First-principles data

Calculations on the ligand transfer F* + SiHCl(CH3)2 → Cl* + SiHF(CH3)2, which hands Cl to a top Mg atom (originally bonded to 5 F) on (110) surface of MgF2 (1.58 nm² surface cell) with r²SCAN+rVV10 yield a Cl-Mg separation at the saddle point (bond formed in the reaction) of 2.48 Å, a Si-F separation at the saddle point (bond formed in the reaction) of 2.08 Å, a Si-Cl separation at the saddle point (bond broken in the reaction) of 2.36 Å, a F-Mg interatomic distance at the saddle point, shorter of two bonds the reaction breaks of 1.99 Å, a F–Mg distance at the saddle point, longer of two bonds broken by the reaction of 2.00 Å and a lower bound on the magnitude of the transition-state imaginary frequency of 139 cm^-1.